Calculated properties

- Ti5CrRh4 in P4/mmm: r2SCAN meta-GGA E_f -0.65 eV atom⁻¹
- Co8P8Te5Se3 in P1: HSE06 hybrid DFT compression modulus 125 GPa
- Cd2HgS2Te in I-4m2, indium atom occupying a cadmium lattice site (In_Cd), 1 out of 10: r2SCAN meta-GGA (remark: doubtful: the k-mesh, or the interpolation on it, may be too coarse) mean distance between the dopant and its 4 nearest neighbours 2.694 Å
- NbVSb4 in Cm, (010) surface plane, 5.4-Å-thick slab: vdW-DF2 DOS within ~0.2 eV of EF 0.786 states/eV per atom
- Mg5Zn4Al4 in I4/m: PET-OMAD-S (machine-learned potential) stiffness matrix element C44 26.78 GPa, Poisson's ratio (Hill) 0.312, longitudinal wave velocity of the polycrystalline aggregate 4.999 km s⁻¹, shear sound speed (polycrystalline) 2.615 km s⁻¹, ΘD (elastic) 331.9 K
- In2Ga3AlN6 in R3, phosphorus atom occupying a nitrogen lattice site (P_N) (site 4 of 4), 1 out of 12: TM (remark: doubtful: it includes the strain energy of another functional's geometry) energy of substitution 1.24 eV
- MnCoPt4Ni8 in P-1: DFT (PBEsol) cell volume per atom 12.1 Å^3/atom
- delafossite silver aluminium oxide in R-3m, ruthenium atom occupying a silver lattice site (Ru_Ag), 1 out of 7: MS0 total spin moment ms of the cell 3 μ_B
- cubic double perovskite strontium aluminum niobate, chromium atom occupying a niobium lattice site (Cr_Nb), 1 out of 4: HSE06 hybrid DFT theoretical gap between the highest occupied and lowest unoccupied levels 1.880 eV, total spin moment ms of the cell 1 μ_B, largest local spin magnetic moment μ_spin 1.084 μ_B
- thorium nitride chloride in P4/nmm: DFT (PBEsol) cell volume per atom 18.8 Å^3/atom
- Ba3MnSb2O6 in P-3m1, (10-10) surface plane, 10.0-Å-thick slab: DFT (PBEsol) EA 2.50 eV
- Cd5Zn2S6Se in R3m, neutral Se interstitial, 42-atom cell, from the pure elements: r2SCAN meta-GGA defect formation enthalpy ΔHf 1.96 eV
- TaNb5P6 in C2, selenium atom occupying a phosphorus lattice site (Se_P) (site 1 of 4), 1 out of 18: DFT (PBEsol) theoretical gap between the highest occupied and lowest unoccupied levels 0.000 eV
- Ru2CoNi2Al5 in P4mm: MACE-MPA-0 (machine-learned potential) arithmetic mean of the Voigt and Reuss shear moduli 100.9 GPa, polycrystalline Young's modulus (Hill) 254.2 GPa, stiffness matrix element C11 293.5 GPa, stiffness matrix element C12 130.1 GPa, stiffness matrix element C13 110.1 GPa, stiffness matrix element C33 300.6 GPa
- VMnRuZn in F-43m, (110) surface plane, 4.2-Å-thick slab: DFT (PBEsol) (remark: doubtful) workfunction 4.71 eV
- MoIrCo2 in P4/mmm, neutral vacancy on the cobalt sublattice (V_Co), periodic cell with 32 atoms: r²SCAN+rVV10 (remark: doubtful) DOS within ~0.4 eV of EF 0.801 states/eV per atom, electron spin polarization in an energy window around EF -0.17 %, total spin moment ms of the cell 8.413 μ_B, largest local spin magnetic moment μ_spin 1.333 μ_B
- MgWPt2 in P4/mmm: r²SCAN+D3(BJ)+SOC DOS within ~0.4 eV of EF 0.456 states/eV per atom
- MoSi2-type Au2Al: HSE03 DOS within ~0.4 eV of EF 0.204 states/eV per atom
- perovskite YGaO3, scandium atom occupying an yttrium lattice site (Sc_Y), 1 out of 8: DFT-LDA (remark: doubtful: it includes the strain energy of another functional's geometry) energy of substitution 0.69 eV
- ZrSSe in P63mc, neutral interstitial oxygen atom (O_i), 24-atom simulation cell, with respect to the elemental phases: DFT-LDA (remark: doubtful: it includes the strain energy of another functional's geometry) defect formation enthalpy ΔHf -1.83 eV
- Sr2CaNAs in Imma: HSE06 hybrid DFT lattice constant a 7.167 Å, b 9.453 Å, lattice constant c 7.250 Å
- WMoVSe6, sheet: r²SCAN+rVV10 IP 5.57 eV
- Zr2Ir6B in Fm-3m, (111) surface plane, 18.6-Å-thick slab: rev-vdW-DF2 (remark: doubtful: it includes the strain energy of another functional's geometry) surface energy per unit area 2.77 J/m²
- Zr3TiWSi3 in P-6c2, Hf substituting for Ti, 1 in 4: mBEEF (remark: doubtful: it includes the strain energy of another functional's geometry) energy of substitution 0.31 eV